First-principles data

Task: estimate the GGA-PBEsol result for Si2GeSn in #25 (+1.5% biaxial strain in the (001) plane).
Answer: d_max from Ge to its first coordination shell 2.606 Å and (001) out-of-plane strain -1.243 %